- Ag5AuSn in C2/c, No. 15: r2SCAN meta-GGA Ag 4d partial density of states at the Fermi level per eV per Ag atom 0.046, Au 5d partial density of states at the Fermi level per eV per Au atom 0.059, Sn 5s partial density of states at the Fermi level per eV per Sn atom 0.097, Sn 5p partial density of states at the Fermi level per eV per Sn atom 0.59
- Y4GeAs2Se in P2/m, No. 10: r2SCAN meta-GGA Y 4d partial density of states at the Fermi level per eV per Y atom 0.13, Ge 4s partial density of states at the Fermi level per eV per Ge atom 0.001, Ge 4p partial density of states at the Fermi level per eV per Ge atom 0.24, As 4s partial density of states at the Fermi level per eV per As atom 0.001, As 4p partial density of states at the Fermi level per eV per As atom 0.070, Se 4p partial density of states at the Fermi level per eV per Se atom 0.020